Compound, System, Theory, Remark, Result
the reaction SiHOC(CF3)(CHC(CF3)(O))* → hfac* + SiH* on Rh(211), hfac: hexafluoroacetylacetonate, r2SCAN+rVV10//rev-vdW-DF2, not checked against measurements; the slab's lower magnetic state isn't used, ΔE_rxn (species adsorbed separately) -0.68 eV
bare TiN(100), "reaction Ru(PhEt)(Et-chd) → Ru(PhEt)* + Et-chd* (Ru(PhEt)(Et-chd) = (1-ethyl-1,4-cyclohexadiene)(ethylbenzene)ruthenium) at a full inhibitor layer of 3-hexyne (bound by hexyne → C6H9* + ½ H2; 2.8 per nm²), less one molecule per cell,, 1.78 nm² cell", optB88-vdW//r2SCAN+rVV10, not checked against measurements, reaction energy from the separated reactants to the adsorbed products -1.53 eV
dissociation of adsorbed RuO(C6H6) into adsorbed Ru(C6H6) and O on Ru(10-11), -, r2SCAN+rVV10//rev-vdW-DF2, this method puts whole depositions too far uphill, ΔE_rxn (species adsorbed separately) -0.27 eV
Cu2O(100) with 5.6 bridging OH per nm² (a model of copper's native oxide), "reaction [C2H3O2]* + MoCl5 → Cl* + [C2H3O2]MoCl4* at a full inhibitor layer of acetic acid (bound by AcOH + OH* → C2H3O2* + H2O; 5.6 per nm²), less one molecule per cell,, 1.43 nm² cell", rev-vdW-DF2//r2SCAN+rVV10, not checked against measurements; in the adsorbed product the ligand only bridges to the surface, reaction energy from the separated reactants to the adsorbed products -0.99 eV
CH3CH(CH2)NCHCNC(CH2)CH3* → CH3C(CH2)NCCHN* + CH3CHCH2* on Ni-terminated δ-Ni2Si(100) (lattice parameters b < a < c), -, rev-vdW-DF2, not checked against measurements, ΔE_rxn (species adsorbed separately) -0.38 eV
dissociation of adsorbed CH3CCCCH3 into adsorbed CH3CCCCH2 and H on Mo(110), -, optB88-vdW//rev-vdW-DF2, not checked against measurements, ΔE_rxn (species adsorbed separately) -0.08 eV
otherwise uncovered silicon (001) surface with 2×1 periodicity, "reaction SiHCl2* → SiHCl* + Cl* (decomposition of an adsorbed fragment; the group's Cl moves to a surface Si atom that is three or more bonds from its site, and its Si atom bonds to a surface Si atom that is two bonds from its site) at the two atoms of one dimer (Si-SiHCl2 and Si-H), lateral cell area of 2.36 nm²", r2SCAN+rVV10, "not checked against measurements; a state with two lone dangling bonds may have a lower, spin-polarized form", ΔE_rxn -0.69 eV
the reaction CHNH2* → NH2* + CH* on Hf/N-terminated HfN(100), -, r2SCAN+rVV10//rev-vdW-DF2, not checked against measurements; the program warned about an electronic state, ΔE_rxn (species adsorbed separately) -0.73 eV
dissociation of adsorbed CCHCHO into adsorbed CCHCO and H on Cu(111), -, rev-vdW-DF2, not checked against measurements, ΔE_rxn (species adsorbed separately) 0.82 eV
formation of Ti(CH3CH(CH2)CH3)F3* and Al(CH3CH(CH2)CH3)2F* from TiF3* and Al(CH3CH(CH2)CH3)3F* on the Al-terminated (110) facet of Al3Ti, -, r2SCAN+rVV10//rev-vdW-DF2, this method puts whole depositions too far uphill; may include the slab's own magnetism, ΔE_rxn (species adsorbed separately) -0.83 eV
the reaction NH2* + O* → NH* + OH* on N-terminated ε-TaN(10-11), -, rev-vdW-DF2, not checked against measurements, ΔE_rxn (species adsorbed separately) 0.46 eV
CHCC* dissociation to CH* + C2* on RuAl(100)-Al, -, r2SCAN+rVV10//rev-vdW-DF2, not checked against measurements, ΔE_rxn (species adsorbed separately) 0.76 eV
reaction Mo(cyclo[CCHCHCHCHCH])(C6H6)* → Mo(C6H6)* + cyclo[CCHCHCHCHCH]* on Si-terminated tetragonal MoSi2(112), -, RPBE//rev-vdW-DF2, this method puts whole depositions too far uphill, ΔE_rxn (species adsorbed separately) -1.75 eV
amorphous HfO2 with 6.7 OH per nm², "reaction O-H* + Ru(tmm)(CO)3 → O-Ru(CO)3(tmm·H)* (Ru(tmm)(CO)3 = tricarbonyl(trimethylenemethane)ruthenium) at a full inhibitor layer of trimethoxy(propyl)silane (bound by Si(nPr)(OMe)3 + H* → SiC5H13O2* + CH4O; 2.5 per nm²), less one molecule per cell,, 1.19 nm² cell", HSE06-D3(BJ)//r2SCAN+rVV10, not checked against measurements; one patch of a glass that a learned potential made; other bonds change too, reaction energy from the separated reactants to the adsorbed products -0.89 eV
"4H-SiC(0001), otherwise H-terminated", "reaction H(g) + CH3* → CH2* + H2(g) (abstraction by a radical) at a surface Si atom, neighbouring Si site occupied by H, cell area 0.98 nm²", ωB97M-V//r2SCAN+rVV10, not checked against measurements, reaction energy with both reactants and products at infinite separation -0.04 eV
Al(111) bearing 8.2 terrace F per nm², "etch step *AlF + *F → AlF2(g) (the Al is an adatom, and takes F from the terrace), A = 1.10 nm² per surface cell", RPBE//r2SCAN+rVV10, not checked against measurements; other bonds change too; the initial surface has a lower form; the open-shell product is less sure, reaction energy to the separated products 0.42 eV
clean IrO2(110), "etch step NF3(g) → F (on 1 Ir) + NF2 (on 1 Ir) (NF3 breaking its N-F bond), A = 1.20 nm² per surface cell", RPBE//r2SCAN+rVV10, not checked against measurements; a structure isn't fully relaxed; its electronic state is in doubt, reaction energy referenced to the separated reactants -2.38 eV
clean (110)-oriented InAs surface, "reaction Be (adatom) + In (top layer) → Be (top layer) + In (adatom) (an adatom's exchange into the top layer), lateral cell area of 1.57 nm²", rev-vdW-DF2//r2SCAN+rVV10, not checked against measurements, ΔE_rxn -1.62 eV
a-SiO2 slab with 4.1 surface OH per nm², "reaction O-[C4H12NSi]* + Ta(NMe2)5 → O-Ta(NMe2)4* + [C4H12NSi]NMe2 (Ta(NMe2)5 = pentakis(dimethylamido)tantalum) at a full inhibitor layer of bis(dimethylamino)dimethylsilane (bound by SiMe2(NMe2)2 + H* → SiC4H12N* + C2H7N; 2.1 per nm²), slab cell with a surface area of 1.45 nm²", r2SCAN+rVV10, not checked against measurements; one patch of a glass that a learned potential made; the slab has a lower form, "reaction energy from the separated reactants to the adsorbed products 1.08 eV; reaction energy to the fully separated products, referenced to the separated reactants 0.22 eV"
otherwise hydrogen-terminated Si(110) surface, "reaction SiH2CH3* + H* → SiH2* + CH4(g) (elimination from an adsorbed fragment; the group's CH3 leaves with the other site's H) at two bonded surface atoms (Ge-SiH2CH3 and Ge-H), lateral cell size 1.25 nm²", HSE06-D3(BJ)//r2SCAN+rVV10, not checked against measurements, "reaction energy (to the separated products, at the best site found) 1.40 eV"
dissociation of adsorbed BH2Br into adsorbed BHBr and H on W(110), -, optB88-vdW//rev-vdW-DF2, not checked against measurements, ΔE_rxn (species adsorbed separately) -0.01 eV
elementary step HCHO* → CH2* + O* on the Si-terminated (011) surface of PtSi (axes b < a < c), -, optB88-vdW//rev-vdW-DF2, not checked against measurements; the surface itself rearranges, ΔE_rxn (species adsorbed separately) 0.14 eV
dissociation of Al(N(CH3)2)2Cl* into Al(N(CH3)2)Cl* and N(CH3)2* on Al-terminated γ-TiAl(110), -, r2SCAN+rVV10//rev-vdW-DF2, this method puts whole depositions too far uphill; the slab's lower magnetic state isn't used, ΔE_rxn (species adsorbed separately) 0.19 eV
amorphous InGaZnO4 with 6.9 OH per nm², "reaction HfCl4 → HfCl3* + Cl* at a full inhibitor layer of aniline (bound by aniline + OH* → C6H6N* + H2O; 4.3 per nm²), less one molecule per cell,, 1.16 nm² cell", optB88-vdW//r2SCAN+rVV10, not checked against measurements; one patch of a glass that a learned potential made; the slab has a lower form, reaction energy from the separated reactants to the adsorbed products -1.17 eV
reaction CuCl* + H* → Cu* + HCl* on Al-terminated θ-CuAl2(001), -, r2SCAN+rVV10//rev-vdW-DF2, this method puts whole depositions too far uphill; the surface itself rearranges, ΔE_rxn (species adsorbed separately) 1.42 eV
non-crystalline Si3N4 with 4.3 surface NH2 and 4.3 surface NH per square nanometer, "reaction Ru(tmm)(CO)3 → Ru(tmm)(CO)2* + CO (Ru(tmm)(CO)3 = tricarbonyl(trimethylenemethane)ruthenium) at a full inhibitor layer of benzenethiol (bound by PhSH + NH2* → C6H5S* + NH3; 3.4 per nm²), slab cell with a surface area of 1.16 nm²", optB88-vdW//r2SCAN+rVV10, not checked against measurements; its edge-sharing tetrahedra may be unusually reactive; one patch of a glass that a learned potential made; the slab has a lower form, "reaction energy from the separated reactants to the adsorbed products 2.23 eV; reaction energy to the fully separated products, referenced to the separated reactants 2.43 eV"
the reaction Si2H6* → 2 SiH3* on Si-terminated NbSi2(10-12), -, RPBE//rev-vdW-DF2, not checked against measurements, ΔE_rxn (species adsorbed separately) -0.79 eV
bare platinum(111), "reaction Mo(cht)(CO)3 → C10H7MoO3* + H* (by C-H scission; Mo(cht)(CO)3 = tricarbonyl(cycloheptatriene)molybdenum), slab cell with a surface area of 1.07 nm²", RPBE//r2SCAN+rVV10, not checked against measurements; its electronic state is in doubt, reaction energy from the separated reactants to the adsorbed products -0.01 eV
surface reaction cyclo[C(CH2CH3)(SiH3)CHCHCHCH](ads) → EtCp(ads) + SiH3(ads) on CoSi2(111) with Si termination, -, optB88-vdW//rev-vdW-DF2, not checked against measurements, ΔE_rxn (species adsorbed separately) -0.92 eV
a-Ta2O5 slab with 4.7 surface OH per nm², "reaction O-[C5H13O2Si]* + Hf(NMe2)4 → O-Hf(NMe2)3* + [C5H13O2Si]NMe2 (Hf(NMe2)4 = tetrakis(dimethylamido)hafnium) at a full inhibitor layer of trimethoxy(propyl)silane (bound by Si(nPr)(OMe)3 + H* → SiC5H13O2* + CH4O; 1.6 per nm²), slab cell with a surface area of 1.27 nm²", ωB97M-V//r2SCAN+rVV10, not checked against measurements; one patch of a glass that a learned potential made; other bonds change too; the slab has a lower form, reaction energy from the separated reactants to the adsorbed products -1.02 eV
uncovered (110) surface of TiO2 in the rutile structure, "etch step *OH + *OH → *O + H2O(g) (H2O forming from OH and a neighbouring OH; once the site has reacted with 2 HF), A = 1.15 nm² per surface cell", RPBE//r2SCAN+rVV10, not checked against measurements; other bonds change too; sensitive to the slab's thickness; the initial surface may have a lower form, "reaction energy (to separated products), optimal site found 0.29 eV"
the reaction NH2NH* → NHNH* + H* on Ir(111), -, RPBE//rev-vdW-DF2, not checked against measurements, ΔE_rxn (species adsorbed separately) 0.18 eV